{"compound": "EtSH adsorbed on dried amorphous SiO2, with strained, exposed Si and 1.4 free OH per nm²", "system": "coverage 0.69 per nm², reacted: split into C2H5S (on Si) and H (on O), 1 S-H bond opened", "method": "r2SCAN+rVV10", "remark": "this method missed its lab check; one small patch, and a learned potential made the glass; the surface is metastable, as it has a lower form; other products may be lower", "energy change on reactive adsorption of the gas-phase molecule (negative if exothermic) [eV]": -1.24}
{"compound": "amorphous InGaZnO4 of low density (4.75 g/cm³)", "system": "O atom (neighbours Zn at 2.00 Å (which has 4 O), In at 2.03 Å (6 O), In at 2.09 Å (5 O); 3.78 Å from the defect) at an O vacancy (charge 0; the missing O was bonded to 3 In; nearest metals In at 1.9 Å, In at 2.1 Å, In at 2.4 Å, Ga at 3.3 Å and Ga at 3.6 Å)", "method": "r2SCAN ΔSCF", "remark": "not checked against measurements; a learned potential made the glass", "O 1s core-level shift (CLS) from the mean O binding energy in the pristine film [eV]": -0.93}